{"formula": "EuLiN", "sg": "P42/mmc", "xc": "HSE", "volume in HSE06 [Å³ per atom]": 16.91, "coupling of the nearest spins in HSE06 (positive if ferromagnetic) [meV]": 4.32, "sum of one spin's couplings in HSE06 [meV]": 23, "Curie-Weiss temperature in HSE06 [K]": 114}